We ran r²SCAN on ScYSrTe₄ (space group P2/m) and found that its energy of formation is -1.68 eV/atom.

We ran r²SCAN on Mo₂LaSi₂C (space group P4/mmm) and found that its energy of formation is -0.51 eV/atom.

When Bi₂In₂La (space group Cmcm) is calculated with r2SCAN+rVV10, the energy of formation is -0.52 eV/atom.

When Sr2Ca2P2O (space group I4/mmm) is calculated with r²SCAN, the energy of formation is -1.93 eV/atom.